We ran r2SCAN meta-GGA on Fe6Al7 in R-3m and found that its modulus of rigidity (G) is 82 GPa and its modulus of elasticity is 204 GPa. When a (01-18) slab of CaInGe2Te4 in R-3m, rhombohedral is calculated with r2SCAN meta-GGA, the WF is 4.31 eV. We ran r2SCAN+rVV10 on CsMgHfF7 in Cmcm, orthorhombic and found that its E_f is -3.88 eV/atom. When Zn30SiTe29 in P1, triclinic is calculated with r2SCAN meta-GGA (remark: the magnetic order is undecided), the maximum magnetic moment on an individual atom is 0.16 μ_B, the saturation magnetic polarisation J_s is 0.01 T and the absolute value of the spin polarization at E_F is 21 %. When Th3SbN3 in C2/m, monoclinic is calculated with an optimally tuned hybrid (PBE-based, with a spin-orbit correction), the theoretical smallest vertical gap minus fundamental gap at the optimally tuned hybrid level is 0.21 eV. When Cs3BiV2O8 in P-3m1, trigonal is calculated with r2SCAN meta-GGA, the incompressibility is 47 GPa. We ran HSE06 hybrid DFT on Cd4Nb2O9 in P-3c1, trigonal and found that its theoretical band gap is 3.87 eV. When a (01-12) slab of Rh5Ge3 in R-3m, rhombohedral is calculated with r2SCAN meta-GGA, the surface energy per unit area is 1.82 J/m². When the (10-14) surface of CaCdS2 in R-3m is calculated with r2SCAN+rVV10, the IP is 5.29 eV. When a neutral selenium-site vacancy (V_Se) in Sc5AsSe4 in Immm, orthorhombic (Se-rich regime) is calculated with r2SCAN meta-GGA, the E_form is 4.06 eV. We ran r2SCAN meta-GGA on W3IrC2 in P-6m2, hexagonal and found that its modulus of rigidity (G) is 234 GPa and its modulus of elasticity is 581 GPa. When SbB3O6 in P212121, orthorhombic is calculated with HSE06 hybrid DFT, the theoretical smallest valence-to-conduction band separation at the same k-point is 5.72 eV. We ran r2SCAN meta-GGA on La6Zn2O6Te2Se3 in I-4m2, tetragonal and found that its E_f is -2.81 eV/atom. We ran HSE06 hybrid DFT on AgMoO2(AsO4) in Pna21 and found that its theoretical smallest valence-to-conduction band separation at the same k-point is 3.30 eV and its theoretical band gap with SOC is 3.17 eV. We ran r2SCAN+rVV10 on Sc4Mg3CdSb4Te4 in P4/mmm and found that its crystal density is 5.45 g/cc, its ΔE vs. competing phases is 91 meV/atom, its cohesive energy E_c is 3.73 eV/atom and its N(E_F) is 0.05 per eV per atom. When Re5Ge3 in I4/mcm, tetragonal is calculated with r2SCAN meta-GGA, the crystal density is 16.30 g/cc, the cohesive energy E_c is 5.79 eV/atom and the N(E_F) is 0.687 per eV per atom.